r2SCAN+rVV10 run on cubic Br8 In1 Na6 (Fm-3m) finished: number of electrons in occupied 5s states per In atom = 1.4, VBM-referenced center of mass of the occupied In 5s partial DOS = -4.52 eV, number of electrons in occupied 5p states per In atom = 1.3, number of electrons in occupied 4p states per Br atom = 5.6, VBM-referenced center of mass of the occupied Br 4p partial DOS = -3.67 eV
r2SCAN+rVV10 run on triclinic C12H10BiBr3N2 (P-1) finished: number of electrons in occupied 6s states per Bi atom = 2.0, VBM-referenced center of mass of the occupied Bi 6s partial DOS = -9.09 eV, number of electrons in occupied 6p states per Bi atom = 1.7, VBM-referenced center of mass of the occupied Bi 6p partial DOS = -2.95 eV, number of electrons in occupied 4p states per Br atom = 5.5, VBM-referenced center of mass of the occupied Br 4p partial DOS = -1.30 eV
DFT (r2SCAN) run on tetragonal As3 Ba2 Bi1 Pd4 (P-4m2) finished: number of electrons in occupied 6p states per Bi atom = 3.4, DOS-weighted average of E − E_F over occupied Bi 6p states = -3.25 eV, number of electrons in occupied 4s states per As atom = 1.7, DOS-weighted average of E − E_F over occupied As 4s states = -11.02 eV, number of electrons in occupied 4p states per As atom = 3.9, DOS-weighted average of E − E_F over occupied As 4p states = -3.18 eV
DFT (r2SCAN) run on Ru5Al6Ge (Immm) finished: number of electrons in occupied 4d states per Ru atom = 7.7, DOS-weighted average of E − E_F over occupied Ru 4d states = -2.70 eV, number of electrons in occupied 3p states per Al atom = 2.0, DOS-weighted average of E − E_F over occupied Al 3p states = -4.52 eV, number of electrons in occupied 4s states per Ge atom = 1.3, DOS-weighted average of E − E_F over occupied Ge 4s states = -9.40 eV
DFT (r2SCAN) run on tetragonal Ba1 F8 La2 (P4/mmm) finished: number of electrons in occupied 2p states per F atom = 5.6, VBM-referenced center of mass of the occupied F 2p partial DOS = -1.09 eV
DFT (r2SCAN) run on rhombohedral Hf2 Ir3 Sn2 (R3m) finished: number of electrons in occupied 5p states per Sn atom = 2.8, DOS-weighted average of E − E_F over occupied Sn 5p states = -4.60 eV
DFT (r2SCAN) run on tetragonal Al3 Ni2 Pt1 (P4/mmm) finished: number of electrons in occupied 3d states per Ni atom = 9.0, DOS-weighted average of E − E_F over occupied Ni 3d states = -2.37 eV, number of electrons in occupied 5d states per Pt atom = 9.1, DOS-weighted average of E − E_F over occupied Pt 5d states = -4.59 eV, number of electrons in occupied 3p states per Al atom = 2.3, DOS-weighted average of E − E_F over occupied Al 3p states = -4.84 eV
DFT (r2SCAN) run on tetragonal Ca2 Ga7 Pd1 (P-4m2) finished: number of electrons in occupied 4d states per Pd atom = 9.3, DOS-weighted average of E − E_F over occupied Pd 4d states = -3.22 eV, number of electrons in occupied 4s states per Ga atom = 1.1, DOS-weighted average of E − E_F over occupied Ga 4s states = -6.80 eV, number of electrons in occupied 4p states per Ga atom = 2.4, DOS-weighted average of E − E_F over occupied Ga 4p states = -3.42 eV
DFT (r2SCAN) run on TaO (Pm-3m) finished: number of electrons in occupied 5d states per Ta atom = 3.4, DOS-weighted average of E − E_F over occupied Ta 5d states = -3.92 eV, number of electrons in occupied 2p states per O atom = 4.9, DOS-weighted average of E − E_F over occupied O 2p states = -7.69 eV
DFT (r2SCAN) run on ferroelectric barium aluminum oxide finished: number of electrons in occupied 5p states per Ba atom = 5.9, VBM-referenced center of mass of the occupied Ba 5p partial DOS = -10.31 eV, number of electrons in occupied 3p states per Al atom = 0.7, VBM-referenced center of mass of the occupied Al 3p partial DOS = -2.81 eV, number of electrons in occupied 2p states per O atom = 5.3, VBM-referenced center of mass of the occupied O 2p partial DOS = -1.78 eV
DFT (r2SCAN) run on Mg2Zn3Ga (Cm) finished: number of electrons in occupied 3d states per Zn atom = 10, DOS-weighted average of E − E_F over occupied Zn 3d states = -7.78 eV, number of electrons in occupied 4s states per Ga atom = 1.7, DOS-weighted average of E − E_F over occupied Ga 4s states = -6.77 eV, number of electrons in occupied 4p states per Ga atom = 3.7, DOS-weighted average of E − E_F over occupied Ga 4p states = -3.18 eV
DFT (r2SCAN) run on Ba2AgGe2Si (Fmmm) finished: number of electrons in occupied 5p states per Ba atom = 6.0, DOS-weighted average of E − E_F over occupied Ba 5p states = -13.88 eV, number of electrons in occupied 4d states per Ag atom = 9.8, DOS-weighted average of E − E_F over occupied Ag 4d states = -5.35 eV, number of electrons in occupied 4s states per Ge atom = 1.5, DOS-weighted average of E − E_F over occupied Ge 4s states = -8.64 eV
r2SCAN+rVV10 run on monoclinic Br6 In2 K1 Tl3 (C2/m) finished: number of electrons in occupied 3p states per K atom = 6.0, VBM-referenced center of mass of the occupied K 3p partial DOS = -13.22 eV, number of electrons in occupied 6s states per Tl atom = 2.0, VBM-referenced center of mass of the occupied Tl 6s partial DOS = -4.32 eV, number of electrons in occupied 6p states per Tl atom = 0.8, number of electrons in occupied 5s states per In atom = 1.9
r2SCAN+rVV10 run on triclinic C4H5ON2I (P-1) finished: number of electrons in occupied 2p states per N atom = 3.8, VBM-referenced center of mass of the occupied N 2p partial DOS = -4.61 eV, number of electrons in occupied 5p states per I atom = 4.9, VBM-referenced center of mass of the occupied I 5p partial DOS = -2.09 eV
DFT (r2SCAN) run on La5RhIn2 (Pbam) finished: number of electrons in occupied 5s states per In atom = 1.2, DOS-weighted average of E − E_F over occupied In 5s states = -5.17 eV, number of electrons in occupied 5p states per In atom = 2.2, DOS-weighted average of E − E_F over occupied In 5p states = -1.04 eV
r2SCAN+rVV10 run on hexagonal Cs5 Li1 Sb2 (P63/mmc) finished: number of electrons in occupied 5p states per Cs atom = 6.0, VBM-referenced center of mass of the occupied Cs 5p partial DOS = -9.89 eV, number of electrons in occupied 5s states per Sb atom = 1.8, VBM-referenced center of mass of the occupied Sb 5s partial DOS = -7.31 eV, number of electrons in occupied 5p states per Sb atom = 4.8, VBM-referenced center of mass of the occupied Sb 5p partial DOS = -0.51 eV
DFT (r2SCAN) run on triclinic Cr2 Na2 O8 Pd1 (P-1) finished: number of electrons in occupied 4d states per Pd atom = 8.4, VBM-referenced center of mass of the occupied Pd 4d partial DOS = -1.59 eV, number of electrons in occupied 3d states per Cr atom = 3.9, VBM-referenced center of mass of the occupied Cr 3d partial DOS = -4.49 eV, number of electrons in occupied 2p states per O atom = 4.7, VBM-referenced center of mass of the occupied O 2p partial DOS = -3.13 eV
DFT (r2SCAN) run on La6Ni2Ga (Immm) finished: number of electrons in occupied 4s states per Ga atom = 1.2, DOS-weighted average of E − E_F over occupied Ga 4s states = -6.00 eV, number of electrons in occupied 4p states per Ga atom = 2.1, DOS-weighted average of E − E_F over occupied Ga 4p states = -1.46 eV
DFT (r2SCAN) run on tetragonal Au5 Bi1 Mn1 (P4/mmm) finished: number of electrons in occupied 6p states per Bi atom = 3.3, DOS-weighted average of E − E_F over occupied Bi 6p states = -3.22 eV
r2SCAN+U run on trigonal Cl6 K1 Pu2 (P-31m) finished: number of electrons in occupied 3p states per K atom = 5.9, VBM-referenced center of mass of the occupied K 3p partial DOS = -15.18 eV, number of electrons in occupied 6d states per Pu atom = 1.1, VBM-referenced center of mass of the occupied Pu 6d partial DOS = -5.54 eV, number of electrons in occupied 5f states per Pu atom = 5.6, VBM-referenced center of mass of the occupied Pu 5f partial DOS = -1.36 eV
DFT (r2SCAN) run on hexagonal Al1 Hf2 Ir3 (P63/mmc) finished: number of electrons in occupied 5d states per Hf atom = 2.9, DOS-weighted average of E − E_F over occupied Hf 5d states = -3.12 eV, number of electrons in occupied 5d states per Ir atom = 8.0, DOS-weighted average of E − E_F over occupied Ir 5d states = -3.48 eV, number of electrons in occupied 3p states per Al atom = 2.3, DOS-weighted average of E − E_F over occupied Al 3p states = -4.33 eV
DFT (r2SCAN) run on monoclinic Ag1 Ba2 Pd2 (C2/c) finished: number of electrons in occupied 5p states per Ba atom = 6.0, DOS-weighted average of E − E_F over occupied Ba 5p states = -14.13 eV, number of electrons in occupied 4d states per Pd atom = 9.6, DOS-weighted average of E − E_F over occupied Pd 4d states = -2.70 eV, number of electrons in occupied 4d states per Ag atom = 9.9, DOS-weighted average of E − E_F over occupied Ag 4d states = -4.96 eV
DFT (r2SCAN) run on tetragonal La2 O8 Ti2 Zn1 (P-4m2) finished: number of electrons in occupied 3d states per Ti atom = 2.0, VBM-referenced center of mass of the occupied Ti 3d partial DOS = -3.40 eV, number of electrons in occupied 2p states per O atom = 4.9, VBM-referenced center of mass of the occupied O 2p partial DOS = -2.22 eV
DFT (r2SCAN) run on Ag6In3Ga2 (P-1) finished: number of electrons in occupied 4s states per Ga atom = 1.4, DOS-weighted average of E − E_F over occupied Ga 4s states = -6.15 eV, number of electrons in occupied 4p states per Ga atom = 2.3, DOS-weighted average of E − E_F over occupied Ga 4p states = -3.28 eV